{"formula": "rocksalt CoO", "case": "(110) in-plane biaxial strain of -0.8%", "xc": "DFT (LDA)", "remark": "not the ground state", "density of states within about 0.2 eV of the Fermi energy [states/eV per atom]": 1.997, "average vF [10⁵ m/s]": 1.608, "spin polarization P close to the Fermi level [%]": -66.79, "max. atomic spin moment ms [μ_B]": 2.130, "observed": "unstrained CoO (NaCl type, Fm-3m): ordered moment = 3.8 μB (for Co, extrapolated to 0 K)"}
{"formula": "Ni2Al3 intermetallic", "sg": "I4/mmm", "case": "uniaxial strain ε = +1.2% along [100]", "xc": "DFT-PBEsol", "density of states within about 0.2 eV of the Fermi energy [states/eV per atom]": 0.266, "strain energy per atom [meV atom⁻¹]": 0.381, "uniaxial stress (+ tensile, − compressive) [GPa]": 0.790}
{"formula": "AgNi3Au3In3", "sg": "P3m1", "xc": "DFT-PBEsol", "density of states within about 0.2 eV of the Fermi energy [states/eV per atom]": 0.471}
{"formula": "Lu3RuGa2Zn3 intermetallic", "sg": "P-62m", "case": "constrained to the Sc3RuGa2Zn3 lattice", "xc": "DFT-r2SCAN", "density of states within about 0.2 eV of the Fermi energy [states/eV per atom]": 0.800, "C11 [GPa]": 156.1, "C12 [GPa]": 88.20, "C13 [GPa]": 116.5, "C33 [GPa]": 148.7, "C44 [GPa]": 65.36}